Calculated properties

Task: estimate the DFT-HSE06 result for a Ge dangling bond (backed by two Si and one Ge) with added F near the interface of SiO2 on relaxed Si0.25Ge0.75(001) (located in Si₀.₂₅Ge₀.₇₅, interface 1 at a distance of 0.9 Å) (remark: one site in one model; shallow levels aren't counted; a lower structure may be missing).
Answer: stable charge state q for EF anywhere in the Si₀.₂₅Ge₀.₇₅ band gap 0.00 e